First-principles data

According to PET-OMat-S (machine-learned potential), nickel on the platinum site (Ni_Pt) (next to 1 Mg and 11 Pt) in MgPt8 (I4/mmm) (site fraction 1/24) has a substitution energy of 0.1 eV. At the MACE-MPA-0 (machine-learned potential) level, vanadium on the titanium site in Ti2NbZn3 (P4/mmm) (site fraction 1/8) shows a substitution energy of 0.5 eV. At the DFT-LDA level, substitutional bismuth (Bi_Si) in BC8 Si (site fraction 1/64) (remark: doubtful: it includes the strain energy of another functional's geometry) shows a substitution energy of 1.4 eV. At the r²SCAN+D3(BJ) level, In substituting for Ag (site 1 of 3) in SrMg2Ag9 (C2/m) (1 in 27) (remark: doubtful) shows a substitution energy of -0.2 eV. According to DFT (r2SCAN), Cl substituting for I (5-fold site) in Cs3LaI6 (P42/m) (1 in 24) has a substitution energy of -0.8 eV. According to DFT (r2SCAN), gallium on the silicon site (Ga_Si) (6-fold site) in Hf2Ni12Si7 (P-3) (site fraction 1/14) has a substitution energy of 0.2 eV. At the MS-B86bl level, tungsten on the titanium site (W_Ti) (13-fold site) in ordered Zr0.5Ti1.5Ru (P4/mmm) (site fraction 1/12) (remark: doubtful: it includes the strain energy of another functional's geometry) shows a substitution energy of 1.0 eV. According to DFT (PBEsol), S substituting for Se in Cd3Se2Te (Imm2) (1 in 10) has a substitution energy of -0.1 eV. At the mBEEF level, lanthanum on the cerium site (La_Ce) in CeFe2P2 (I4/mmm) (site fraction 1/5) (remark: doubtful: it includes the strain energy of another functional's geometry) shows a substitution energy of 0.1 eV. According to DFT (PBEsol), cobalt on the nickel site (Co_Ni) in CdI2-type NiO2 (site fraction 1/9) (remark: doubtful: it includes the strain energy of another functional's geometry) has a substitution energy of -0.4 eV. At the rVV10 level, tellurium on the bromine site (Te_Br) in WCl3Br (C2/m) (site fraction 1/6) shows a substitution energy of 1.6 eV. According to DFT (r2SCAN), silver on the indium site (Ag_In) (5-fold site) in ordered BaMg2In1.5Ga0.5 (C222) (site fraction 1/9) has a substitution energy of 0.5 eV. At the PET-MAD-S 1.6+D3(BJ) (machine-learned potential) level, lead on the indium site (Pb_In) (site 2 of 2) in Y3Sc2In2N7 (Imm2) (site fraction 1/4) shows a substitution energy of 2.1 eV. According to DFT (PBEsol), silver on the scandium site (Ag_Sc) in wolframite-type ScNbO4 (site fraction 1/4) has a substitution energy of 10.3 eV. At the HSE06+D3(BJ) level, phosphorus on the sulfur site (P_S) (site 3 of 3) in Pt2S3 (C2/m) (site fraction 1/18) (remark: doubtful) shows a substitution energy of 0.2 eV. According to DFT (r2SCAN), platinum on the iridium site (Pt_Ir) in IrPd3Al4 (R3) (site fraction 1/4) has a substitution energy of -0.6 eV.